Computed values

At the r2SCAN level, Cu3 Pt12 W1 (#123) shows a volume of 14.6 Å³ per atom. According to r2SCAN, Cu2 La2 Ni1 (#12) has an absorption of a small sphere in water (400 to 700 nm) of 20 μm²/μm³ and an absorption of a small sphere in water (700 to 1350 nm) of 4.9 μm²/μm³.